Crystal & Symmetry & Case & Theory & Result & observed \\
\hline
rock-salt ZrC & Fm-3m & (100) surface & r2SCAN meta-GGA & work function 4.10 eV & ZrC (Fm-3m): work function = 3.8 eV \\
Ba2InF7 & No. 19 & - & r2SCAN meta-GGA & volume 16.1 Å³/atom & - \\
TmHf3O3N3 & No. 199 & - & r2SCAN meta-GGA & volume 13.0 Å³/atom & - \\
La2NiIrO6 & No. 14 & - & r2SCAN+U & magnetic moment 0.10 μB/atom & - \\